formula & space group & method & energy of formation [eV/atom] \\
\hline
ordered LiInTe$_{0.5}$Se$_{1.5}$ & C2, no. 5 & DFT (r2SCAN) & -0.98 \\